Computed values

a free-standing (100) film of 6 cation layers cut from antipolar orthorhombic (Pbca) Hf0.5Zr0.5O2, indexed on a 10.0 × 5.2 × 5.1 Å cell, Hf and Zr in alternate planes, with 1 × (O replaced by 2 Cl) on each face per 27 Å² cell by r²SCAN+rVV10 (remark: not checked against measurements) -> interlayer relaxation between cation layers 1 and 2 relative to the bulk (numbered from the surface, averaged over both faces) 0.7 %, interlayer relaxation between cation layers 2 and 3 relative to the bulk (numbered from the surface, averaged over both faces) 0.1 %, interlayer relaxation between cation layers 3 and 4 relative to the bulk (numbered from the surface, averaged over both faces) 0.1 %
O-precovered Ru(10-15) (13.3 O per nm²) with adsorbed CH3C(CH)CHC(CH2)CH3, slab cell with a surface area of 1.35 nm² by rev-vdW-DF2 (remark: the layer rearranges into a higher form than its reference, and a lower one may exist; the search may have missed a lower arrangement of the layer) -> shortest adsorbate-to-substrate C–Ru bond distance 2.06 angstrom, longest C-C bond length in the adsorbate 1.50 angstrom
the reaction HCHO* → HCO* + H* on Al-terminated Ni2Al3(10-11) by optB88-vdW//rev-vdW-DF2 (remark: not checked against measurements) -> reaction energy relative to isolated adsorbed species, without coadsorbate interactions -0.31 eV
gaseous LaEtCl2, name: dichloro(ethyl)lanthanum by G0W0@ωB97X-D3(BJ)//ωB97X-D3(BJ) (remark: not checked against measurements) -> binding energy of occupied level 1 counted down from the HOMO, degenerate levels counted once 8.7 eV, binding energy of occupied level 2 counted down from the HOMO, degenerate levels counted once 11.0 eV, binding energy of occupied level 3 counted down from the HOMO, degenerate levels counted once 11.3 eV, binding energy of occupied level 4 counted down from the HOMO, degenerate levels counted once 11.8 eV, binding energy of occupied level 5 counted down from the HOMO, degenerate levels counted once 13.0 eV, binding energy of occupied level 6 counted down from the HOMO, degenerate levels counted once 13.7 eV
bare (1-102)-oriented α-Al2O3 surface, etch step *AlBr + HBr(g) → *AlBr-Br + H (on 1 O), where Br is shared with Al (HBr splitting its H-Br bond; once the site has reacted with 1 HBr), A_cell = 1.22 nm² by rev-vdW-DF2//r²SCAN+rVV10 (remark: not checked against measurements) -> reactant adsorption energy (negative if bound) -0.62 eV, ΔE (separated reactants → product) -0.50 eV
•N≡Ga2Al dangling bond with an added F, near the interface of Si3N4 on polar-face Al0.25Ga0.75N, 1.0 Å into the Al0.25Ga0.75N from its (000-1) nitrogen-face interface with Si3N4 (interface 2) by HSE06 (remark: one site in one model; a lower structure may be missing; the passivant doesn't stay bonded at the defect; the defect moves or rebonds away from this site; a nearby site is lower; a lower state of another sort isn't counted; its depth differs with its charge; this method missed its lab check) -> thermodynamic charge-state transition energy (0/-1) from the valence band top of Al0.25Ga0.75N 1.37 eV
O vacancy with added H and F near the interface of SiO2 on the polar faces of 4H-SiC, 0.9 Å into the amorphous SiO2 from interface 1, the Si face (0001) of 4H-SiC against SiO2 by HSE06 (remark: one site in one model; shallow levels aren't counted; its depth differs with its charge) -> lowest-formation-energy charge state with the Fermi level at the valence band edge of 4H-SiC 2 e, lowest-formation-energy charge state at the 4H-SiC conduction band minimum 0.00 e
amorphous In-Ga-Zn oxide (In:Ga:Zn = 1:1:2), Ga atom (with a share of the trapped electrons; neighbours O at 1.85 and 1.86 Å; nearest metal In at 2.76 Å; 2.73 Å from the defect) at an O vacancy (charge 0; the missing O was bonded to 1 In and 2 Zn; nearest metals Zn at 1.9 Å, Zn at 2.0 Å, Ga at 2.7 Å, In at 2.7 Å and Zn at 3.5 Å) by HSE06 ΔSCF on r²SCAN geometries (remark: not checked against measurements; a learned potential made the glass) -> EB(Ga 2p) − ⟨EB(Ga 2p, defect-free film)⟩ 0.15 eV
In-Ga-Zn oxide (amorphous, 2:3:1 metal atomic ratio), O atom (of a hydroxyl; neighbours Ga at 2.01 Å (which has 5 O), In at 2.18 Å (6 O), In at 2.38 Å (6 O); H at 0.972 Å; 0.97 Å from the defect) at interstitial H (charge +1; as a hydroxyl; nearest metals Ga at 2.5 Å, In at 2.6 Å, In at 2.8 Å, In at 2.8 Å and In at 3.1 Å), broadening of 1 eV, energy axis shifted so the ZnO peak matches experiment by r²SCAN with a full core hole (remark: such values missed their lab check; a learned potential made the glass) -> photon energy at which the O K-edge absorption cross section first reaches 0.25 Mb 533.87 eV, centroid energy of the O K-edge absorption spectrum between 528 and 548 eV 539.47 eV, oxygen K-edge absorption peak energy (1st of 2 peaks) 536.1 eV, O K-edge XAS peak position (peak 2 of 2) 540.8 eV
hexagonal lanthanum(III) oxide in P-3m1, #164, point defect Sb(La), μ_tot(q = -1) = 1 μB, μ_tot(q = -2) = 0 μB, q = -2 in a metastable atomic configuration by r²SCAN + one-dimensional multiphonon theory with HSE06 coupling (remark: one charge is never the lowest (negative U); such values missed their lab check badly, and real capture can be far faster) -> direct multiphonon electron capture cross-section at room temperature, charge state -1 5.1e-17 cm²
clean Ta(110), surface Ta atom (bonded to 10 Ta, and to 2 F of the adsorbate; 0.1 Å above the adsorbate-free surface's top heavy atom; one of 3 alike) beside reacted SF6 (split into FS (on Ta) and 5 × F (on Ta)), surface coverage 0.81 nm⁻² by RPBE ΔSCF on r²SCAN+rVV10 geometries (remark: its lab check passed, but had no case like this; other products may be lower) -> Ta 4f7/2 binding energy (referenced to the Fermi level, calibrated to one measured line) 22.34 eV, Ta 4f7/2 binding energy shift relative to the substrate peak 0.77 eV
Si dangling bond (backed by three N) with the Si replaced by P, near the interface of Si3N4 on the polar faces of GaN, 5.1 Å deep in a-Si3N4 on N-face GaN (000-1), interface 2 by HSE06 (remark: one site in one model; one charge is only metastable; this method missed its lab check) -> thermodynamic charge-state transition energy (0/-1) from the valence band top of GaN 3.23 eV, thermodynamic charge-state transition energy (-1/-2) from the valence band top of GaN 3.54 eV